Compound; Space group; System; Functional; Remark; Result
MgPtAl; Pnma; Va_Pt[0], pure-element reservoirs, 24-atom supercell; LDA; doubtful: it includes the strain energy of another functional's geometry; formation energy E_f 3.0 eV
In₃Al₂P₄As; Cm; -; r²SCAN; -; "lattice constant a 7.066 angstrom; unit-cell parameter b 4.080 angstrom; unit-cell parameter c 16.83 angstrom; ρ_calc 4.129 g/cc; mean nearest-neighbour (NN) spacing 2.446 angstrom; mean nearest-neighbour distance of P 2.423 angstrom"